Formula	Case	Functional	Total spin magnetic moment of the cell [Bohr magnetons]	Largest atomic spin magnetic moment [Bohr magnetons]
triclinic BiO4Ta	Hf incorporated on the Ta sublattice (site 2 of 2), 1 in every 4 substituted	r²SCAN	1	0.210